Crystal & Symmetry & Case & Functional & Surface energy per unit area [J m-2] \\
\hline
InSbSe$_3$ & Pnma & (102) surface, top layer Se, then InSbSe & r2SCAN+rVV10 & 0.32 \\